Calculated properties

compound  symmetry  theory  result
Mg2CrH6  Fm-3m  r²SCAN  ħω_p 3.30 eV; root mean square (RMS) electron velocity on the Fermi surface 4.28 ×10⁵ m/s; bulk resistivity × electron mean free path 21.1 ×10⁻¹⁶ Ω m²; current spin polarisation P -100 %
orthorhombic ScHfAg6  Pmm2  r²SCAN  ħω_p 3.94 eV; root mean square (RMS) electron velocity on the Fermi surface 4.86 ×10⁵ m/s; bulk resistivity × electron mean free path 16.7 ×10⁻¹⁶ Ω m²; minimum unscreened plasma frequency 3.49 eV; ωp,max 4.61 eV; ρλ along the most favorable axis 12.5 ×10⁻¹⁶ Ω m²
cubic ScAuZn2  F-43m  r²SCAN  ħω_p 5.46 eV; root mean square (RMS) electron velocity on the Fermi surface 7.09 ×10⁵ m/s; bulk resistivity × electron mean free path 12.3 ×10⁻¹⁶ Ω m²
monoclinic Sr4Ge5Si2  P2/m  r²SCAN  ħω_p 3.00 eV; root mean square (RMS) electron velocity on the Fermi surface 4.38 ×10⁵ m/s; bulk resistivity × electron mean free path 26.9 ×10⁻¹⁶ Ω m²; minimum unscreened plasma frequency 2.67 eV; ωp,max 3.45 eV; ρλ along the most favorable axis 21.7 ×10⁻¹⁶ Ω m²
orthorhombic Sc5Ge2Se2  Cmce  r²SCAN  ħω_p 1.93 eV; root mean square (RMS) electron velocity on the Fermi surface 2.19 ×10⁵ m/s; bulk resistivity × electron mean free path 31.9 ×10⁻¹⁶ Ω m²; minimum unscreened plasma frequency 1.85 eV; ωp,max 2.03 eV; ρλ along the most favorable axis 28.8 ×10⁻¹⁶ Ω m²
orthorhombic SmCo2Al8  Pbam  r²SCAN  ħω_p 2.37 eV; root mean square (RMS) electron velocity on the Fermi surface 3.03 ×10⁵ m/s; bulk resistivity × electron mean free path 30.2 ×10⁻¹⁶ Ω m²; minimum unscreened plasma frequency 1.47 eV; ωp,max 3.25 eV; ρλ along the most favorable axis 18.7 ×10⁻¹⁶ Ω m²
CrAg8  I4/mmm  r²SCAN  ħω_p 6.11 eV; root mean square (RMS) electron velocity on the Fermi surface 9.73 ×10⁵ m/s; bulk resistivity × electron mean free path 13.6 ×10⁻¹⁶ Ω m²; minimum unscreened plasma frequency 6.02 eV; ωp,max 6.29 eV; ρλ along the most favorable axis 13.1 ×10⁻¹⁶ Ω m²
cubic Sc6Ni13Ga4  Im-3m  r²SCAN  ħω_p 2.79 eV; root mean square (RMS) electron velocity on the Fermi surface 3.06 ×10⁵ m/s; bulk resistivity × electron mean free path 20.8 ×10⁻¹⁶ Ω m²
rhombohedral Li4MnPu3Se8  R-3m  r²SCAN  ħω_p 0.34 eV; root mean square (RMS) electron velocity on the Fermi surface 0.42 ×10⁵ m/s; bulk resistivity × electron mean free path 233 ×10⁻¹⁶ Ω m²; minimum unscreened plasma frequency 0.10 eV; ωp,max 0.40 eV; ρλ along the most favorable axis 163 ×10⁻¹⁶ Ω m²
trigonal RaPt2O6  P-31m  r²SCAN  ħω_p 0.53 eV; root mean square (RMS) electron velocity on the Fermi surface 1.72 ×10⁵ m/s; bulk resistivity × electron mean free path 338 ×10⁻¹⁶ Ω m²; minimum unscreened plasma frequency 0.06 eV; ωp,max 0.64 eV; ρλ along the most favorable axis 227 ×10⁻¹⁶ Ω m²
tetragonal Y3Pd2Zn  P4/mmm  r²SCAN  ħω_p 4.54 eV; root mean square (RMS) electron velocity on the Fermi surface 5.29 ×10⁵ m/s; bulk resistivity × electron mean free path 13.2 ×10⁻¹⁶ Ω m²; minimum unscreened plasma frequency 3.22 eV; ωp,max 5.07 eV; ρλ along the most favorable axis 10.7 ×10⁻¹⁶ Ω m²
Na6Au7Cd16  Fm-3m  r²SCAN  ħω_p 3.96 eV; root mean square (RMS) electron velocity on the Fermi surface 6.16 ×10⁵ m/s; bulk resistivity × electron mean free path 21.4 ×10⁻¹⁶ Ω m²